Calculated properties

TiWMoAl (F-43m) was studied in EAM (force field), where its softest optical mode frequency at q = 0 (negative if unstable) equals 155.4 1/cm.
SnSiO4 (Cmmm) (+4.5% shear strain between [001] and [010]) was studied in rev-vdW-DF2, where its electron effective mass equals 0.24 mₑ.
Au3Ag2Cu2Al2 (P3m1) (at the lattice parameters of Au3Ag2Cu2In2) was studied in GGA-PBEsol, where its density of states N(E) averaged over approximately EF ± 0.2 eV equals 0.291 states/eV per atom.
4H-germanium (biaxially strained by +0.75% in the (10-10) plane) was studied in GGA-PBEsol, where its energy relative to the unstrained structure equals 1.224 meV atom⁻¹ and its direction-averaged in-plane stress σip (positive for tension) equals 1.140 GPa.
TaVC (P3m1) was studied in GGA-PBE, where its E_f equals -0.53 eV atom⁻¹.
Within GGA-PBE, Si7C3 (R3m) (biaxially strained by +0.75% in the (0001) plane) is found to have a cell volume per atom of 13.6 Å3/atom.
Within WC+SOC, ThTc2Si2 (I4/mmm) ((001) plane strained biaxially by +1.6%, remaining dimensions unchanged) is found to have a calculated band gap of 0.00 eV.
Within GGA-PBE, Ag5CdSn2 (Pmm2) is found to have a density of states N(E) averaged over approximately EF ± 0.2 eV of 0.248 states/eV per atom.